Calculated properties

- free-standing (110)-cut membrane of rutile-structured TiO2 (P42/mnm) comprising 6 cationic layers, 2×1, no adsorbates, 1 La_Ti + 1 F_O / 38 Å², dopants in cation layer 2 counted from the surface: r²SCAN+rVV10 (remark: not checked against measurements) shortest distance from La to F 3.46 Å, mean change in the bond vectors far from the dopants 0.02 Å